DFT results

- rhombohedral sodium yttrium sulfide in R$\bar{3}$m, T = 600 K: r²SCAN lattice thermal conductivity κ$_L$ of an individual 100 nm crystallite along the a axis 2.4 W/(m K), lattice contribution to the thermal conductivity along b within one grain of size 100 nm 2.4 W/(m K), c-axis lattice thermal conductivity of a single 100 nm grain 0.88 W/(m K)